First-principles data

compound, symmetry, case, functional, transition-state zinc magnetic moment [Bohr magnetons], V_rel (saddle point) [Å3], shortest Zn-Si interatomic distance at the saddle point [angstrom], shortest Zn-Ta interatomic distance at the saddle point [angstrom]
tantalum disilicide (TaSi2), #180, zinc interstitial migration, r²SCAN, 0.0, 18.2, 2.18, 2.51